Simulation summary

We ran optB88-vdW//r²SCAN+rVV10 on the reaction O-H* + Mo(NtBu)2(NMe2)2 → O-Mo(NtBu)2(NMe2)* + HNMe2 (Mo(NtBu)2(NMe2)2 = bis(tert-butylimido)bis(dimethylamido)molybdenum) on native copper oxide modeled as Cu2O(100) with 5.6 bridging OH nm⁻² (1.43 nm² of surface per supercell) (remark: r2SCAN+rVV10 missed its lab check on barriers) and found that its activation barrier from the adsorbed state is 0.42 eV and its apparent activation energy relative to the separated reactants is -0.97 eV.